When the (11-20) facet of O3-sodium cobalt oxide (7.2 Å film) is calculated with DFT-PBEsol (remark: doubtful), the electron affinity χ is 3.5 eV.

When Zn substituting for In in Mg3RhIn3 (space group P63/mmc) (1 in 12) is calculated with DFT-PBEsol, the density of states within about 0.4 eV of the Fermi energy is 0.369 states/eV per atom.

We ran DFT-PBEsol on a neutral Pb-on-Se antisite (next to 3 Mg and 3 Sn) in MgPbSnSe3 (space group P3m1) (54-atom cell) (remark: doubtful: the moment doesn't fit the electron count, so bands are partly filled on this k-mesh) and found that its total spin moment m_s of the cell is 0.994 μ_B and its largest atomic spin magnetic moment is 0.165 μ_B.

We ran DFT (LDA) on a Zn-for-Al substitution (ZnAl) in InGaAl2P4 (space group I-42m, no. 121) (1 in 16) (remark: doubtful: it includes the strain energy of another functional's geometry) and found that its substitution energy is 1.5 eV.

When the (001) facet of IrCo (space group I41/amd, no. 141) (9.3 Å film) is calculated with HISS (remark: doubtful: it includes the strain energy of another functional's geometry), the surface formation energy is 2.7 J m-2.

We ran rev-vdW-DF2 on the (100) facet of ThCr2Si2-type NpFe2Ge2 (4.0 Å film) (remark: doubtful: it includes the strain energy of another functional's geometry) and found that its surface formation energy is 1.2 J m-2.

When a Sc-for-Ta substitution (ScTa) in TaIrSi (space group Pnma, no. 62) (1 in 8) is calculated with DFT-PBEsol, the density of states within about 0.4 eV of the Fermi energy is 0.392 states/eV per atom.

We ran PET-OMAD-S (machine-learned potential) on a neutral H interstitial in AgAl5 (space group P4/mmm) (24-atom cell, Al-rich) and found that its ΔE_f is 0.7 eV.

We ran MS2 on Ti2WP2 (space group P4/mbm, no. 127) and found that its density of states within about 0.4 eV of the Fermi energy is 0.554 states/eV per atom.

We ran DFT (LDA) on a (0001)-oriented slab of Sc4Ir2Si (about 15 Å thick (on the ordered crystal's own axes), with Y for the outermost Sc) and found that its work function is 1.7 eV.

We ran DFT-PBEsol on a Bi-for-As substitution (BiAs) (site 1 of 2) in RuAsSe (space group P21, no. 4) (1 in 12) and found that its substitution energy is 1.4 eV.

When Cs2CuBrCl6 (space group I4/mmm, no. 139) is calculated with DFT (r2SCAN), the cell parameter a is 7.614 Å and the c-axis length is 10.65 Å.

When the (001) surface of La3PAs2 (space group Immm) (12.9 Å film) is calculated with BEEF-vdW, the work function is 3.7 eV.

We ran HSEsol on the (010) surface of Cd2P3I (space group C2/c) (4.6 Å film) (remark: doubtful: it includes the strain energy of another functional's geometry) and found that its surface formation energy is 0.7 J m-2.

We ran mBEEF on the (100) facet of RbLiZnO2 (space group I-4m2, no. 119) (7.0 Å film) and found that its E_vac − E_VBM is 4.6 eV.

When the (010) facet of Sc2Ga3AlN6 (space group Cmmm, no. 65) (19.2 Å film) is calculated with PET-OMat-S (machine-learned potential), the surface formation energy is 0.7 J m-2.

When a neutral Si vacancy (next to 4 Ge) in SnGeSi (space group I-4m2) (30-atom cell, from the pure elements) is calculated with DFT (r2SCAN), the ΔE_f is 2.7 eV.

We ran DFT (r2SCAN) on a neutral Mo vacancy (14-fold site) in Hf5Mo5Ge6 (space group P321) (32-atom cell, from the pure elements) and found that its ΔE_f is 0.6 eV.

We ran DFT-PBEsol on As substituting for Au in Pd3AuTe8 (space group C2/m) (1 in 4) and found that its density of states within about 0.4 eV of the Fermi energy is 0.477 states/eV per atom.

We ran PET-OMat-S (machine-learned potential) on Zr2CoNi2PdGe3 (space group Amm2, no. 38) and found that its Debye temperature from elastic wave velocities is 335.4 K.

When MgCu2SiS2TeSe (space group Cm) is calculated with HSE12, the mixing enthalpy with respect to Fmm2 MgCu2SiS2Se2 and Fmm2 MgCu2SiS2Te2 is 3.032 meV atom⁻¹.

We ran DFT-PBEsol on a Ru-for-Zr substitution (RuZr) in zirconium germanate (space group C2/c, no. 15) (1 in 4) (remark: doubtful: it relaxed to a cell whose proportions differ from the given one's by over 8%) and found that its substitution energy is 10.2 eV.

We ran MS-B86bl on TaMoN (space group P4/nmm, no. 129) (remark: doubtful: it includes the strain energy of another functional's geometry) and found that its ΔH_f is -0.7 eV atom⁻¹.

We ran hybrid DFT (HSE06) on a neutral Mg-on-Sn antisite in Sr2Mg6Sn3 (space group P31m) (33-atom cell) and found that its density of states within about 0.4 eV of the Fermi energy is 0.304 states/eV per atom.